Computed values

Compound & Space group & System & Method & Remark & Result \\
\hline
polar orthorhombic (Pca21) ZrO2 with Ba on 6.25% of the cation sites and Nb on 12.5% of the cation sites & - & stress-free, one quasi-random Zr26Nb4Ba2O64 cell & HSE06 & not checked against measurements & Hill average of the bulk modulus, K_H 120 GPa; shear modulus (Voigt–Reuss–Hill average) 82 GPa \\
Nb & Im3̄m & Cl interstitial, HCl and H₂ partial pressures of 1 bar each, compound formation neglected & PBEsol on rescaled r²SCAN geometries & not checked against measurements & base-10 logarithm of the solid solubility of chlorine at 100 °C in atoms per matrix atom -29.0; base-10 logarithm of the solid solubility of chlorine at 400 °C in atoms per matrix atom -18.3; base-10 logarithm of the solid solubility of chlorine at 800 °C in atoms per matrix atom -13.2 \\
Ga1 N1 & - & defect pair of a Cd substitutional on Ga and an Al substitutional on Ga, charge -1, atom: Al with 4 N at 1.84 to 1.91 Å, part of the defect & r2SCAN & - & ground-state Bader charge of Al 2.41 e \\
O1 Zn1 & - & defect pair of a Na substitutional on Zn and an Ag substitutional on Zn, charge -1, spin 1/2, about Cs symmetry, nucleus: O with 3 Zn at 1.94 to 1.95 Å and 1 Ag at 2.26 Å, 2.26 Å from the atom with the most spin, mean of 2 alike & PBEsol on HSE06 geometries & sensitive to the k-mesh; the sign means little, as η is near 1 & ¹⁷O quadrupole coupling constant -1.07 MHz \\
gas-phase proton-transfer reaction SiH₂I₂ + CH₃SH → SiHI₂SCH₃ + H₂ & - & - & transition-state theory with Eckart tunneling on PBE0-D3(BJ)//ωB97X-D3(BJ) & the same calculation in ωB97M-V missed its lab check on rates & log10 rate constant (cm3 molecule-1 s-1, 100 °C, high-P limit) -34.2; log10 rate constant (cm3 molecule-1 s-1, 200 °C, high-P limit) -30.2; log10 rate constant (cm3 molecule-1 s-1, 300 °C, high-P limit) -27.5; log10 rate constant (cm3 molecule-1 s-1, 400 °C, high-P limit) -25.5 \\
amorphous In-Ga-Zn oxide (In:Ga:Zn = 5:1:6) & - & O atom (bonded to 1 In and 2 Zn; 2.44 Å from the defect) at interstitial H (charge +1; as a hydroxyl; nearest metals In at 2.6 Å, In at 2.6 Å, Zn at 2.7 Å, Zn at 2.7 Å and In at 3.0 Å) & LAK on r²SCAN geometries & such values missed their lab check; a learned potential made the glass & ¹⁷O quadrupole coupling C_Q (eQV_zz/h) -2.29 MHz \\
the intermediate in the aqueous oxidation of the Si-Si bond of SiH(SiH3)2-SiH3 (a cluster model of silicon) by HO2⁻ & - & 6 further explicit waters, etchant at 1 mol/L, multistep oxidation; at this point: with the bond whole & ωB97M-V/SMD//B3LYP-D4 & - & Wiberg bond index of the Si–Si bond to the leaving group 0.94; IAO charge on the central Si atom -0.03 e; IAO partial charge of the leaving silicon atom 0.54 e \\
the gas-phase dissociative electron attachment e⁻ + MgCp(NHMe) → MgCp⁻ + NHMe & - & - & CCSD(T)//ωB97X-D3(BJ) & not checked against measurements & E_th (thermochemical, 0 K) 2.27 eV \\
bare TiN (100) substrate & - & C atom (in C3H7O; bonded to H, O and 2 C) of the adsorbed product of the step Ti(OiPr)4 → Ti(OiPr)3* + OiPr*, at a coverage of 0.86/nm² & r²SCAN ΔSCF on r²SCAN+rVV10 geometries & not checked against measurements; not fully relaxed in its magnetic state; the product may have lower forms; the hole is probably overscreened in this small cell & core-level C 1s binding-energy shift (relative to C bonded to H, O and 2 C in gaseous Ti(OiPr)4, after adding the adsorbate-free surface's work function) -1.53 eV; final-state (screening) part of the C 1s shift (relative to C bonded to H, O and 2 C in gaseous Ti(OiPr)4, after adding the adsorbate-free surface's work function) -1.79 eV \\
clean Mo(110) & - & surface Mo atom (bonded to 10 Mo, and to Cl of the adsorbate; level with the adsorbate-free surface's top heavy atom; one of 6 alike) beside reacted WOCl4 (split into Cl3OW (on Mo) and Cl (on Mo)), at a coverage of 0.89/nm² & r²SCAN ΔSCF on r²SCAN+rVV10 geometries & its lab check passed, but had no case like this; other products may be lower & E_B(Mo 3d5/2) (E_F = 0, calibrated to one experimental line) 227.73 eV; binding energy offset of the molybdenum 3d5/2 photoemission peak from the substrate's own peak -0.17 eV; initial-state part of BE(Mo 3d5/2) − BE(substrate Mo 3d5/2) -0.02 eV; screening component of the substrate-referenced molybdenum 3d5/2 binding-energy shift -0.15 eV \\
gas-phase oxidative addition of HBr to PtCl₂(CO)₂ to form PtHBrCl₂(CO)₂ & - & - & CCSD(T)//ωB97X-D3(BJ) & the same calculation in ωB97M-V missed its lab check on transition metals' reaction enthalpies & 298 K reaction enthalpy 81.4 kJ/mol \\
diamond cubic Si & Fd-3m & Sb on Si's site next to Sb on Si's site, net spin 0 μB at charge +2 and 1 μB at charge +1 & HISS & the pair isn't bound at some charges; depends on the cell's size; such barriers missed their lab check, and real ones can be far lower & Marcus activation energy for electron capture by the defect in charge state +2 1.06 eV \\